| Compound | Symmetry | Case | Method | Remark | Result |
|---|---|---|---|---|---|
| zircon-type ZrSiO4 | - | - | r2SCAN | - | highest polar longitudinal frequency 1100 cm-1 |
| monoclinic ZnGe(PO4)2 | C2/m | - | r2SCAN | - | mean phonon frequency (Zn) 149 cm-1; mean phonon frequency (Ge) 279 cm-1; mean phonon frequency (P) 654 cm-1; mean phonon frequency (O) 544 cm-1 |
| triclinic Ca(HSeO3)2·H2O | P-1 | - | r2SCAN | - | highest polar longitudinal frequency 3493 cm-1 |
| α-tungsten monoboride | - | - | PBEsol + spin-orbit coupling | - | phonon energy below which half of the resistivity at 77 K lies 17 meV |
| cubic SrCaAuBi | F-43m | - | r2SCAN+rVV10 and r2SCAN | - | elastic constant (C11) 93.2 GPa; elastic constant (C12) 20.0 GPa; elastic constant (C44) 15.5 GPa |
| trigonal Nb3TeCl7 | P-3m1 | mobile holes (h⁺) | r2SCAN + spin-orbit coupling | The undoped crystal's own electrons and holes change the coefficient by 10 μV/K or more up to 10¹⁸ per cm³ at 600 K and up to 10²⁰ at 900 K, and the second set's often at heavier doping and lower temperature too. Those values, of which some even have their sign reversed, hang on the gap, and on giving electrons and holes the same relaxation time. r2SCAN usually makes a gap too narrow. HSE06 gives these bands a gap of 1.57 eV; The holes are so heavy that they may hop rather than move in bands, which the calculation assumes | Seebeck coefficient at 600 K (doping 1e+18 per cm³) 582 μV/K; Seebeck coefficient at 600 K (doping 1e+19 per cm³) 542 μV/K; Seebeck coefficient at 600 K (doping 1e+20 per cm³) 345 μV/K; Seebeck coefficient at 600 K (doping 1e+21 per cm³) 147 μV/K |
| cubic K3BiO3 | I-43m | - | r2SCAN | - | static dielectric constant 6.7 |
| cubic In4GeS4 | Pa-3 | at 300 K | r2SCAN | - | frequency below which heat is carried (50%) 23 cm-1; frequency below which heat is carried (90%) 44 cm-1 |
| tetragonal Sr2CoN2 | I4/mmm | - | r2SCAN and HSE06 | - | electronic permittivity 5.73; ionic permittivity 9.50; refractive index 2.39; birefringence 0.229; reflectance below the gap 0.169; electronic polarisability 13.6 Å³ per formula unit |
| orthorhombic Na3LiP2O7 | C2221 | - | r2SCAN | without LO-TO splitting | highest zone-center phonon 1155 cm-1 |
| monoclinic LaBi3S6 | P21/m | at 600 K | r2SCAN+rVV10 | - | median speed (heat carriers along the best direction) 1.3 km/s; median lifetime (heat carriers along the best direction) 3.6 ps |
| trigonal barium manganese tantalate (Ba3MnTa2O9) | P-3m1 | - | HSE06 | - | electronic permittivity 4.25; refractive index 2.06; birefringence 0.018; reflectance below the gap 0.120; electronic polarisability 26.2 Å³ per formula unit |
| Gd2W2O9 | P21/c | at 300 K | r2SCAN | - | frequency below which heat is carried in 100 nm grains (50%) 53 cm-1; frequency below which heat is carried in 100 nm grains (90%) 228 cm-1 |
| orthorhombic Ba2Cu3P4 | Ibam | - | r2SCAN + spin-orbit coupling | The undoped crystal's own electrons and holes change the coefficient by 10 μV/K or more up to 10²¹ per cm³ at 300 K, up to 10²¹ at 600 K and up to 10²¹ at 900 K, and the second set's often at heavier doping and lower temperature too. Those values, of which some even have their sign reversed, hang on the overlap, and on giving electrons and holes the same relaxation time. r2SCAN can close a real gap. HSE06 gives these bands no gap | undoped Seebeck coefficient with scattering by density of states (300 K) -17 μV/K; undoped Seebeck coefficient with scattering by density of states (600 K) -22 μV/K; undoped Seebeck coefficient with scattering by density of states (900 K) -26 μV/K |
| Cr(SO4)F | C2/c | at 300 K | r2SCAN+U | - | median speed (heat carriers along the best direction) 3.3 km/s; median lifetime (heat carriers along the best direction) 7.9 ps |
| Mg2InPN4 | Pmn21 | - | r2SCAN | signs depend on the cell's orientation | piezoelectric stress coefficient (e15) 0.44 C/m²; piezoelectric stress coefficient (e24) 0.43 C/m²; piezoelectric stress coefficient (e31) 0.58 C/m²; piezoelectric stress coefficient (e32) 0.66 C/m²; piezoelectric stress coefficient (e33) -1.23 C/m² |